Formula  Symmetry  Functional  Remark  Result
NiVF6  P-1  GW (G0W0 from r²SCAN)  -  computed band-gap energy 2.85 eV
C9H9NO4  P-1  r²SCAN+rVV10  -  pressure coefficient of the band gap dE_g/dP -189 meV/GPa; computed change in band gap per unit volumetric strain 2.18 eV; computed rate of change of the minimum vertical gap with the natural logarithm of volume 2.31 eV; K 11.5 GPa
CuV6O15  P-1  r²SCAN+U  -  closest V–O contact distance 1.57 Å; closest Cu–O contact distance 1.84 Å
ScCo2RhC  P4/mmm  r2SCAN meta-GGA  -  scandium 3d occupation number per atom 1.8; normalized first moment of the occupied Sc 3d projected density of states about EF -2.65 eV; cobalt 3d occupation number per atom 7.7; normalized first moment of the occupied Co 3d projected density of states about EF -2.28 eV; rhodium 4d occupation number per atom 8.1; normalized first moment of the occupied Rh 4d projected density of states about EF -3.13 eV
Ca3Co2Ge7  Cmmm  r2SCAN meta-GGA  -  reflectance at 450 nm 52 %; reflectance at 550 nm 48 %; reflectance at 633 nm 50 %; reflectance at 650 nm 50 %
LaCr(PO4)2  P-3  r²SCAN+U  -  B/G ratio 1.20; vl 5.88 km/s; sound velocity vT (shear mode) 3.70 km/s; mean acoustic wave velocity 4.07 km/s; Debye temperature 530 K; minimum lattice contribution to the thermal conductivity 1.4 W/m-K
NbPS6  I41/acd  r²SCAN+rVV10  -  avg. Bader vol. (Nb) 11.6 Å^3; avg. Bader vol. (P) 10.0 Å^3; avg. Bader vol. (S) 27.7 Å^3
Rb2HgGeO4  I-4  r²SCAN shifted to the HSE06 gap  -  long-wavelength refractive index 1.84; electronic dielectric constant 3.40; real refractive index (589 nm) 1.91; optical anisotropy Δn in the long-wavelength limit 0.072; birefringence Δn at 589 nm 0.069; V-number 15
CoH2Br2  C2/m  r²SCAN+U+rVV10 shifted to the HSE06 gap  -  principal refractive index at 589 nm (axis inclined 7° to c) 1.81; index of refraction along b at a wavelength of 589 nm 1.89; RI at 589 nm (almost normal to the bc plane) 1.91
Ba3Al10GeO20  C2/m  r2SCAN meta-GGA  -  EFG tensor eigenvalue Vzz for Ge -5.02 ×10²¹ V/m²; Ge-site field-gradient asymmetry parameter 0.22; absolute value of the nuclear quadrupole coupling constant of germanium 23.8 MHz; Ge NQR frequency ν_NQR (highest line) 3.95 MHz
MnNiCuGa  F-43m  r2SCAN meta-GGA  -  single-crystal elastic constant C11 164 GPa; single-crystal elastic constant C12 139 GPa; single-crystal elastic constant C44 104 GPa
La2Mg4IrPt  Amm2  r2SCAN meta-GGA  metallic, and in good metals electrons carry most of the heat  B/G ratio 2.28; vl 3.87 km/s; sound velocity vT (shear mode) 2.03 km/s; mean acoustic wave velocity 2.27 km/s; Debye temperature 237 K; minimum lattice contribution to the thermal conductivity 0.54 W/m-K
NiB4  Cm  r2SCAN meta-GGA  -  DOS at EF 0.19 per eV per atom
Sc4NiRu2In  R-3m  r2SCAN meta-GGA  -  closest Sc–Ni contact distance 2.66 Å; closest Sc–Ru contact distance 2.73 Å; closest Sc–In contact distance 2.89 Å
Dy6Co2Ga  Immm  r2SCAN meta-GGA  4f moments left out  d(log moment)/d(log volume) 5.98; K 56.7 GPa
Cr3Mn3P2  C2  r2SCAN meta-GGA  -  compression modulus 74 GPa
Sr2CaTeO6  Fm-3m  r2SCAN meta-GGA  -  energy separation between the two highest valence bands 0.00 eV
Rh3AuB  R-3m  r2SCAN meta-GGA  -  cell volume per atom 13.5 A^3/atom
CsK2TaO4  I-42m  r2SCAN meta-GGA  -  average Cs Bader charge 0.86 e; average K Bader charge 0.85 e; average Ta Bader charge 2.73 e; average O Bader charge -1.32 e
SmOCl  P4/nmm  HSE06 hybrid DFT  4f levels left out  computed minimum direct band gap 6.20 eV
Mg6Bi3Sb  Cmc21  HSE06 hybrid DFT  -  computed band-gap energy 0.81 eV
C9H15NO7  P21  r²SCAN+rVV10 shifted to the HSE06 gap  -  principal refractive index at 589 nm (axis inclined 42° to c) 1.57; index of refraction along b at a wavelength of 589 nm 1.74; 589 nm refractive index along an indicatrix axis inclined at 47° to a 1.80
Li4GaTaO6  C2  HSE06 hybrid DFT  -  computed minimum direct band gap 5.93 eV; computed band gap with SOC 5.78 eV; computed spin-orbit-corrected direct band-gap energy 5.88 eV
Cm4VO4Se4  C2/m  HSE06 hybrid DFT  -  computed minimum direct band gap 1.84 eV; computed band gap with SOC 1.74 eV